Calculated properties

Crystal	Symmetry	Case	Theory	Remark	Result
Ba$_4$Cu$_8$Se$_5$Te$_3$	#6	-	DFT-r2SCAN	-	hole effective mass m$_h$* harmonically averaged over directions 0.410 m_e
Ga$_2$GeMgN$_4$	#121	-	vdW-DF-cx	-	hole effective mass m$_h$* harmonically averaged over directions 0.514 m_e
AgCd$_2$GaS$_4$	#121	-	DFT-r2SCAN	-	hole effective mass m$_h$* harmonically averaged over directions 0.549 m_e
Cu$_2$HfSSe$_2$	#11	-	vdW-DF3-opt1	-	hole effective mass m$_h$* harmonically averaged over directions 0.367 m_e
Sn3Si3N8	Pm	-	DFT-HSE06	doubtful	hole effective mass m$_h$* harmonically averaged over directions 2.153 m_e
K$_2$PRb	#225	-	DFT (LDA)	doubtful	hole effective mass m$_h$* harmonically averaged over directions 0.979 m_e
GeLi$_4$Pb$_2$S$_4$Se$_4$Sn	#3	-	AM05	-	hole effective mass m$_h$* harmonically averaged over directions 0.580 m_e
MoSSe$_3$W	#11	-	r2SCAN+D3(BJ)-ATM	-	hole effective mass m$_h$* harmonically averaged over directions 0.895 m_e
K2MgZrSe3S	Pm	-	DFT-r2SCAN	doubtful	hole effective mass m$_h$* harmonically averaged over directions 0.564 m_e
O$_{16}$SnTi$_3$Zr$_4$	#25	-	DFT-r2SCAN	-	hole effective mass m$_h$* harmonically averaged over directions 2.685 m_e
N$_4$SiSn$_2$	#74	-	GLLB-SC	-	hole effective mass m$_h$* harmonically averaged over directions 1.061 m_e
Li2BrI	I-42d	-	DFT (LDA)	-	hole effective mass m$_h$* harmonically averaged over directions 1.313 m_e; VRH shear modulus G 5.09 GPa; polycrystalline Young's modulus (Hill) 14.07 GPa; C11 23.36 GPa; C12 17.69 GPa
CsNa$_2$S$_4$Ta	#121	-	DFT-r2SCAN	doubtful	hole effective mass m$_h$* harmonically averaged over directions 2.187 m_e
AgS$_2$Y	#156	-	r2SCAN+D3(BJ)-ATM	-	hole effective mass m$_h$* harmonically averaged over directions 0.991 m_e
S$_5$SeSr$_6$	#12	-	DFT-r2SCAN	-	hole effective mass m$_h$* harmonically averaged over directions 0.547 m_e
Mg2Cd5HgS8	Fmm2	-	DFT-PBEsol	-	hole effective mass m$_h$* harmonically averaged over directions 0.358 m_e; ΔE$_{mix}$ vs. P$\bar{4}$m2 MgCd$_3$S$_4$ and P$\bar{4}$m2 MgHg$_3$S$_4$ 0.509 meV/atom
As$_2$GeMg$_2$P$_2$Si	#5	-	DFT (LDA)	-	hole effective mass m$_h$* harmonically averaged over directions 0.248 m_e
In$_4$SSe$_3$	#10	2D form, 2-layer	r2SCAN+rVV10	-	hole effective mass m$_h$* harmonically averaged over directions 4.305 m_e
AlNaSe$_2$	#12	-	optB88-vdW	-	hole effective mass m$_h$* harmonically averaged over directions 1.585 m_e
Ag$_3$Ca$_4$CuF$_4$Te$_4$	#121	-	DFT-PBEsol	doubtful	hole effective mass m$_h$* harmonically averaged over directions 0.436 m_e
BeHg$_3$S$_4$	#215	-	MGGAC	-	hole effective mass m$_h$* harmonically averaged over directions 0.927 m_e
HgS$_2$Zn	#33	-	DFT-PBEsol	-	hole effective mass m$_h$* harmonically averaged over directions 0.229 m_e; VRH shear modulus G 23.78 GPa; polycrystalline Young's modulus (Hill) 63.96 GPa; VRH Poisson's ratio 0.345; longitudinal wave speed c$_L$ in a polycrystal 4.017 km s⁻¹
Ge2ZrF8	C2/m	sheet, 2 layers	rVV10	-	hole effective mass m$_h$* harmonically averaged over directions 1.681 m_e
Ge$_3$Ru$_4$Si$_3$	#21	-	GLLB-SC	doubtful: the gap is so narrow that the bands may be inverted	hole effective mass m$_h$* harmonically averaged over directions 0.299 m_e
PS$_3$Zn	#2	2D form, 1-layer	r2SCAN+D3(BJ)	doubtful	hole effective mass m$_h$* harmonically averaged over directions 0.774 m_e
Ge$_2$Lu$_2$O$_7$	#12	-	DFT-PBEsol	doubtful	hole effective mass m$_h$* harmonically averaged over directions 2.715 m_e
As$_2$GaInORb$_2$	#8	-	DFT-HSE06	doubtful	hole effective mass m$_h$* harmonically averaged over directions 0.408 m_e
NaLi3Ti4Ir4Sn4	P-43m	-	DFT-PBEsol	-	hole effective mass m$_h$* harmonically averaged over directions 0.839 m_e; VRH shear modulus G 71.10 GPa; polycrystalline Young's modulus (Hill) 184.6 GPa; highest Gamma-point phonon wavenumber of the calculated cell 413.8 1/cm; median optical transition energy E$_{med}$ 2.832 eV; ΔE$_{mix}$ vs. F$\bar{4}$3m LiTiIrSn and F$\bar{4}$3m NaTiIrSn 6.466 meV/atom
Ba$_4$Pd$_2$STe	#74	-	DFT-r2SCAN	-	hole effective mass m$_h$* harmonically averaged over directions 0.253 m_e; ΔE$_{mix}$ vs. Imma Ba$_2$PdS and Imma Ba$_2$PdTe 38.30 meV/atom
C$_8$Mg$_3$Sr	#8	-	DFT-r2SCAN	doubtful	hole effective mass m$_h$* harmonically averaged over directions 4.857 m_e
Cu$_2$LiS$_4$Ta	#111	-	DFT-PBEsol	doubtful	hole effective mass m$_h$* harmonically averaged over directions 0.842 m_e
GaS$_2$SbTe	#9	-	DFT-PBEsol	-	hole effective mass m$_h$* harmonically averaged over directions 0.364 m_e; VRH shear modulus G 10.35 GPa; polycrystalline Young's modulus (Hill) 25.63 GPa; VRH Poisson's ratio 0.238; longitudinal wave speed c$_L$ in a polycrystal 2.546 km s⁻¹